Formula & Symmetry & Functional & Result & expt. \\
\hline
Heusler InAg$_2$Sc & - & DFT (PBE) & c$_{44}$ 57.35 GPa; direction-averaged ω$_p$ 4.544 eV; directionally averaged resistivity–mean free path product 14.88 10⁻¹⁶ Ω m²; VRH Poisson's ratio 0.364 & - \\
hafnium(III) nitride (HfN) & P6$_3$/mmc, #194 & PET-OMat-S (machine-learned potential) & c$_{44}$ 118.7 GPa; VRH Poisson's ratio 0.248; longitudinal wave velocity of the polycrystalline aggregate 5.625 km/s; v$_t$ (polycrystal) 3.256 km/s; θ$_D$ from the mean sound velocity 473.7 K & HfN (NaCl type, Fm-3m): Debye temperature = 291 K (298 K, diffraction, X-ray Debye-Waller factors); HfN (cubic, Fm-3m): Poisson's ratio = 0.25 \\
NbKS$_3$ & R3m, #160 & DFT (PBE) & c$_{44}$ 0.92 GPa & - \\
NbAlMo & P3m1 & MACE-MPA-0 (machine-learned potential) & c$_{44}$ 43.61 GPa; VRH Poisson's ratio 0.367; longitudinal wave velocity of the polycrystalline aggregate 6.001 km/s; v$_t$ (polycrystal) 2.749 km/s; θ$_D$ from the mean sound velocity 363.9 K & - \\